Computed values

With isotropic Eliashberg theory in r2SCAN, we obtain for TiP-type hafnium phosphide (No. 194) a superconducting temperature by isotropic Eliashberg theory of 0.0 K.
With hybrid DFT (HSE06), we obtain for In2Te6Zn3 (No. 146) a theoretical band gap of 1.58 eV.